First-principles data

Compound  Space group  System  Functional  Theoretical energy band gap [eV]
PtSTe  Cm  Pm order with 50% unlike pairs  PBE+D3(BJ)  0.00
CdZnO2  P3m1  on the lattice of MgZnO2  HSEsol  1.43